r²SCAN predicts that C_Sn in cubic Sn3Ge5 (#215) (8.33% C doping) has a lattice constant a of 5.920 Å, a mean distance from the doped site to its 4 nearest neighbours of 2.101 Å and a change in volume per atom of -4.879 %.
r²SCAN predicts that W4MoN5 (P-6m2) has a lattice constant a of 2.858 Å and a lattice constant c of 14.47 Å.
r²SCAN predicts that Cd substituting for Zn (next to 4 Mg and 8 Pt) in MgPt4Zn3 (I4/mmm) (1 in 15) has a lattice constant a of 4.086 Å, a lattice constant c of 13.99 Å, a mean distance from the doped site to its 12 nearest neighbours of 2.822 Å and a change in volume per atom of 1.108 %.
r²SCAN gives I_Br (site 2 of 3) in monoclinic La4AuBr5 (#12) (1/15 substitution) a lattice constant a of 19.14 Å, a lattice constant b of 4.266 Å, a lattice constant c of 8.945 Å, a mean distance from the doped site to its 3 nearest neighbours of 3.282 Å and a change in volume per atom of 1.052 %.
When PtTe2 (P-3m1) is measured, a = 4.026, c = 5.221 Å (Cd(OH)2 type, 293 K, X-ray powder diffraction). GGA-PBEsol predicts that 1T-platinum ditelluride has a lattice constant a of 4.045 Å and a lattice constant c of 5.149 Å.
r²SCAN gives Ru substituting for Ti in gamma-TiAl (P4/mmm) (6.25% Ru) a lattice constant a of 2.798 Å, a lattice constant c of 4.053 Å, a mean distance from the doped site to its 12 nearest neighbours of 2.785 Å and a change in volume per atom of -1.184 %.
HSE gives Sc_La in monoclinic lanthanum orthoniobate (12.5% Sc doping) a lattice constant a of 7.292 Å, a lattice constant b of 11.45 Å, a lattice constant c of 5.185 Å, a mean distance from the doped site to its 8 nearest neighbours of 2.321 Å and a change in volume per atom of -2.990 %.
GGA-PBEsol gives triclinic MnFe5 (#1) (remark: doubtful: a reported test of magnetic order or of stability may not show what is said of it) a lattice constant a of 2.433 Å.
GGA-PBEsol predicts that a thin (010)-oriented layer of CuGeSiP3 (film thickness ~8 Å, plane indexed on the ordered lattice) has a lattice constant a of 5.291 Å, a lattice constant b of 12.33 Å, a mean distance to the nearest neighbour of 2.245 Å and a height between the outermost atoms of 6.537 Å.
r²SCAN gives Ag_Hg (next to 2 Se and 2 Te) in orthorhombic Hg4SSe2Te (#25) (1/16 substitution) a lattice constant a of 4.354 Å, a lattice constant b of 8.778 Å, a lattice constant c of 6.211 Å, a mean distance from the doped site to its 4 nearest neighbours of 2.669 Å and a change in volume per atom of -0.965 %.
r²SCAN+D3(BJ) predicts that Se_Br in monoclinic YClBr2 (#12) (1/16 substitution) has a lattice constant a of 7.101 Å, a lattice constant b of 11.98 Å, a lattice constant c of 6.734 Å, a mean distance from the doped site to its 2 nearest neighbours of 2.852 Å and a change in volume per atom of -0.680 %.
r²SCAN predicts that Pd substituting for Co (site 3 of 3) in TaCo3 (I4/mmm) (1 in 24) (remark: doubtful: the cells may be in different spin or electronic states, so their differences needn't come from the stated change) has a lattice constant a of 3.658 Å, a lattice constant c of 14.48 Å, a mean distance from the doped site to its 12 nearest neighbours of 2.630 Å and a change in volume per atom of 3.332 %.
r²SCAN gives Fe substituting for Co in CoNiSi4 (Pmmn) (1 in 4) a lattice constant a of 3.773 Å, a lattice constant b of 5.342 Å, a lattice constant c of 7.535 Å, a mean distance from the doped site to its 8 nearest neighbours of 2.291 Å and a change in volume per atom of 0.207 %.
GGA-PBEsol predicts that Sc6PtSe2 (P-62m) has a lattice constant a of 7.456 Å, a lattice constant c of 3.648 Å, a density of 5.888 g/cm³, a mean distance to the nearest neighbour of 2.774 Å and a mean distance from Se to its 9 nearest neighbours of 2.879 Å.
r²SCAN gives Re_Cu in tetragonal BaCu2O2 (#141) (1/12 substitution) a lattice constant a of 5.760 Å, a lattice constant c of 10.06 Å, a mean distance from the doped site to its 2 nearest neighbours of 1.826 Å and a change in volume per atom of 1.362 %.
r²SCAN predicts that Sc_Pb in triclinic NaAuPbTe2 (#2) (1/6 substitution) has a lattice constant a of 4.858 Å, a lattice constant b of 7.985 Å, a lattice constant c of 8.202 Å, a mean distance from the doped site to its 6 nearest neighbours of 3.011 Å and a change in volume per atom of -3.526 %.